According to r2SCAN ΔSCF, C(O)–Si(Al) in alpha-Al2O3 in R-3c (charge -1, atom: Al with 1 C at 1.86 Å and 5 O at 1.89 to 2.06 Å, 1.9 Å from the defect) (remark: such values missed their lab check, which had only other elements) has an EB(Al 2p) − EB(Al 2p, perfect crystal) of -1.76 eV, an initial-state contribution to the Al 2p core-level shift relative to the perfect crystal of -1.51 eV and a screening contribution to the Al 2p binding-energy shift with respect to the pristine crystal of -0.25 eV.